Simulation summary

Compound  System  Functional  Remark  Result
CH3CH(CH3)OH adsorbed on Mo(110) already carrying 3.6 PF3 adsorbates per square nanometre  1.12 nm² cell  RPBE//rev-vdW-DF2  the same calculation in rev-vdW-DF2 missed its lab check on clean surfaces  surface binding energy of the adsorbate, Eb (negative if bound) -0.21 eV; ΔE_ads relative to the clean surface (positive = weaker adsorption) -0.08 eV
I on RuAl(100), Al-terminated and precovered with 5.6 I adatoms/nm²  1.07 nm² cell  RPBE//rev-vdW-DF2  the same calculation in rev-vdW-DF2 missed its lab check on clean surfaces  surface binding energy of the adsorbate, Eb (negative if bound) -1.66 eV; ΔE_ads relative to the clean surface (positive = weaker adsorption) 1.10 eV
HCOOH(ad) on an Ir(111) slab preloaded with 3.1 acac ligands per nm²  1.61 nm² cell, acac: acetylacetonate  RPBE//rev-vdW-DF2  the same calculation in rev-vdW-DF2 missed its lab check on clean surfaces; the layer rearranges into a lower form than its reference; the layer has a lower arrangement that the search missed; the search may have missed a lower arrangement of the layer  surface binding energy of the adsorbate, Eb (negative if bound) -0.30 eV
CoCp2 adsorbed on bare β-Si3N4(0001)  coverage 0.67 per nm², intact  rev-vdW-DF2//r2SCAN+rVV10  not checked against measurements; partly dissociated, with a bond stretched by over 18%; the surface is metastable, as it has a lower form  adsorption energy, negative when adsorption is favourable -3.90 eV
EtSH adsorbed on bare rutile GeO2(110)  coverage 0.93 per nm², intact  r2SCAN+rVV10  not checked against measurements; depends on the slab's thickness  adsorption energy, negative when adsorption is favourable -1.61 eV
SiH3CH3 adsorbed on Si-terminated NbSi2(10-12) precovered with 7.8 CH3O per nm²  1.53 nm² cell  r2SCAN+rVV10//rev-vdW-DF2  the same calculation in rev-vdW-DF2 missed its lab check on clean surfaces; the surface itself rearranges; an adsorbed state may be short-lived  surface binding energy of the adsorbate, Eb (negative if bound) -0.26 eV
Ru(acac)2(CO)2 adsorbed on Ru(0001) precovered with 13.2 Al per nm²  1.59 nm² cell, acac: acetylacetonate  r2SCAN+rVV10//rev-vdW-DF2  the same calculation in rev-vdW-DF2 missed its lab check on clean surfaces; the surface itself rearranges; the search may have missed a lower arrangement of the layer  surface binding energy of the adsorbate, Eb (negative if bound) -4.18 eV
acetic acid adsorbed on bare anatase TiO2(001)  coverage 0.78 per nm², intact  RPBE-D3//r2SCAN+rVV10  the real surface's reconstruction is left out; the surface is metastable, as it has a lower form; at best metastable, as a reacted form is lower in r2SCAN+rVV10; a bond of the surface opens  adsorption energy, negative when adsorption is favourable -1.52 eV
Al(CH3)3 adsorbed on Al/Sc-terminated Al3Sc(111) precovered with 8.6 CH3 per nm²  1.16 nm² cell  optB88-vdW//rev-vdW-DF2  the same calculation in rev-vdW-DF2 missed its lab check on clean surfaces  surface binding energy of the adsorbate, Eb (negative if bound) -0.78 eV
SiH3N(CH3)2 on the Si-terminated tetragonal MoSi2(112) surface at an initial I coverage of 5.6 atoms/nm²  1.24 nm² cell  RPBE//rev-vdW-DF2  the same calculation in rev-vdW-DF2 missed its lab check on clean surfaces; the surface itself rearranges; the layer rearranges into a higher form than its reference, and a lower one may exist; the search may have missed a lower arrangement of the layer  surface binding energy of the adsorbate, Eb (negative if bound) 1.80 eV; ΔE_ads relative to the clean surface (positive = weaker adsorption) 2.02 eV
SiHCl3 adsorbed on Si-terminated Mo3Si(110) precovered with 11.8 N per nm²  1.35 nm² cell  optB88-vdW//rev-vdW-DF2  the same calculation in rev-vdW-DF2 missed its lab check on clean surfaces; the surface itself rearranges; the layer rearranges into a lower form than its reference; may include a further rebuilding of the surface  surface binding energy of the adsorbate, Eb (negative if bound) -0.61 eV
CH3NCH2 adsorbed on Al-terminated NiAl(100)  -  rev-vdW-DF2  this method missed its lab check  surface binding energy of the adsorbate, Eb (negative if bound) -2.70 eV; ΔE_form with CH4, NH3 and H2 gases as the energy reference 0.41 eV
Al(CH3)Cl2 on Al-terminated D0₂₃-ZrAl3(110)  -  RPBE//rev-vdW-DF2  the same calculation in rev-vdW-DF2 missed its lab check  surface binding energy of the adsorbate, Eb (negative if bound) -1.11 eV; reaction energy to form it from solid aluminum and gaseous CH4, HCl and H2 -2.53 eV
AlEt3 adsorbed on Si(100)-(2×1), with one NH2 and one H on each dimer, and every NH2 on the same side of the row  coverage 0.85 per nm², intact  RPBE-D3//r2SCAN+rVV10  not checked against measurements; counts from the monomer, though the vapour can be largely dimers  adsorption energy, negative when adsorption is favourable -1.34 eV
MoO2Cl2 adsorbed on GaN(0001), with H on three in four of the top Ga atoms  coverage 0.95 per nm², intact  HSE06-D3//r2SCAN+rVV10  not checked against measurements; the slab has an unscreened polarization field; at best metastable, as a reacted form is lower in r2SCAN+rVV10; a bond of the surface opens  adsorption energy, negative when adsorption is favourable -1.91 eV
Sn(NMe2)4 adsorbed on hydroxylated rutile SnO2(110), with 4.7 terminal OH and 4.7 bridging OH per nm²  coverage 0.78 per nm², intact  rev-vdW-DF2//r2SCAN+rVV10  not checked against measurements; depends on the slab's thickness; at best metastable, as a reacted form is lower in r2SCAN+rVV10  adsorption energy, negative when adsorption is favourable -0.93 eV
H2 adsorbed on the mixed aluminum/iridium-terminated (110) face of IrAl already covered with 4.9 iodine atoms per square nanometer  1.02 nm² cell  RPBE//rev-vdW-DF2  the same calculation in rev-vdW-DF2 missed its lab check on clean surfaces; it may split as it lands  surface binding energy of the adsorbate, Eb (negative if bound) 0.04 eV; ΔE_ads relative to the clean surface (positive = weaker adsorption) 0.04 eV
H2O adsorbed on Si-terminated IrSi(011) (axes b < a < c) precovered with 15.3 Si per nm²  1.57 nm² cell  r2SCAN+rVV10//rev-vdW-DF2  the same calculation in rev-vdW-DF2 missed its lab check on clean surfaces; the surface itself rearranges; the layer is metastable  surface binding energy of the adsorbate, Eb (negative if bound) -0.56 eV; ΔE_ads relative to the clean surface (positive = weaker adsorption) 0.36 eV
HCOOH on Cp-precovered Rh(211) (1.7 Cp/nm²)  1.78 nm² cell  RPBE//rev-vdW-DF2  the same calculation in rev-vdW-DF2 missed its lab check on clean surfaces; the search may have missed a lower arrangement of the layer  surface binding energy of the adsorbate, Eb (negative if bound) -0.17 eV
Ni(PF3)4 adsorbed on the mixed nickel/silicon-terminated (111) face of NiSi already covered with 5.2 chlorine atoms per square nanometer  1.54 nm² cell  RPBE//rev-vdW-DF2  the same calculation in rev-vdW-DF2 missed its lab check on clean surfaces; the search may have missed a lower arrangement of the layer  surface binding energy of the adsorbate, Eb (negative if bound) 0.36 eV; ΔE_ads relative to the clean surface (positive = weaker adsorption) 0.11 eV
EtSH adsorbed on AlN(10-10), with one OH on each top Al and one H on each top N  coverage 1.08 per nm², intact  r2SCAN+rVV10  not checked against measurements; the surface is metastable, as it has a lower form  adsorption energy, negative when adsorption is favourable -0.47 eV
TiI4 adsorbed on the CH3CH(CH2)CH3-precovered Al-terminated Al3Ti(110) surface (3.6 CH3CH(CH2)CH3/nm²)  1.4 nm² cell  optB88-vdW//rev-vdW-DF2  the same calculation in rev-vdW-DF2 missed its lab check on clean surfaces; it may split as it lands  surface binding energy of the adsorbate, Eb (negative if bound) -1.06 eV
EtCOOH adsorbed on bare monoclinic ZrO2(-111)  coverage 0.75 per nm², intact  HSE06-D3//r2SCAN+rVV10  at best metastable, as a reacted form is lower in r2SCAN+rVV10; a bond of the surface opens  adsorption energy, negative when adsorption is favourable -2.02 eV
Ni(CH2CHCH2)2* on NiSi2(111) (Si-terminated) with 5.2 I per nm² pre-adsorbed  1.15 nm² cell  rev-vdW-DF2  this method missed its lab check on clean surfaces  surface binding energy of the adsorbate, Eb (negative if bound) -1.80 eV; ΔE_ads relative to the clean surface (positive = weaker adsorption) 1.10 eV
iPrOH adsorbed on a free monolayer of WS2  coverage 0.72 per nm², intact  r2SCAN+rVV10  not checked against measurements  adsorption energy, negative when adsorption is favourable -0.33 eV
Si2H6 adsorbed on hydroxylated monoclinic HfO2(001) with 7.6 × 10¹⁴ bridging OH per cm²  coverage 0.95 per nm², intact  RPBE-D3//r2SCAN+rVV10  not checked against measurements  adsorption energy, negative when adsorption is favourable -0.45 eV
pyridine adsorbed on α-quartz SiO2(10-10) with 7.6 vicinal silanols per nm²  coverage 0.76 per nm², intact  RPBE-D3//r2SCAN+rVV10  the same calculation in r2SCAN+rVV10 missed its lab check  adsorption energy, negative when adsorption is favourable -0.75 eV
SiH2Cl2 adsorbed on Co/Si-terminated CoSi(100) precovered with 3.2 Me-amd per nm²  1.56 nm² cell, Me-amd: N,N'-dimethylacetamidinate  optB88-vdW//rev-vdW-DF2  the same calculation in rev-vdW-DF2 missed its lab check on clean surfaces; it may split as it lands; the layer has a lower arrangement that the search missed  surface binding energy of the adsorbate, Eb (negative if bound) -0.59 eV
ZnEt2 adsorbed on bare Ge(111), with adatoms and rest atoms (2×2)  coverage 0.60 per nm², intact  HSE06-D3//r2SCAN+rVV10  the same calculation in r2SCAN+rVV10 missed its lab check; at best metastable, as a reacted form is lower in r2SCAN+rVV10  adsorption energy, negative when adsorption is favourable -0.77 eV
ZnEt2 adsorbed on clean NiO(100)  coverage 0.73 per nm², intact  RPBE-D3//r2SCAN+rVV10  not checked against measurements; no Hubbard U  adsorption energy, negative when adsorption is favourable -1.11 eV
acetic acid adsorbed on bare zinc-blende ZnS(110)  coverage 0.82 per nm², intact  rev-vdW-DF2//r2SCAN+rVV10  the same calculation in r2SCAN+rVV10 missed its lab check  adsorption energy, negative when adsorption is favourable -0.91 eV
SiCl4 adsorbed on Ru/Si-terminated CsCl-type RuSi(110) precovered with 12.3 O per nm²  0.97 nm² cell  optB88-vdW//rev-vdW-DF2  the same calculation in rev-vdW-DF2 missed its lab check on clean surfaces; the surface itself rearranges; the layer rearranges into a lower form than its reference; an adsorbed state may be short-lived; the layer has a lower arrangement that the search missed; the search may have missed a lower arrangement of the layer; may include a further rebuilding of the surface  surface binding energy of the adsorbate, Eb (negative if bound) -0.61 eV; ΔE_ads relative to the clean surface (positive = weaker adsorption) -0.11 eV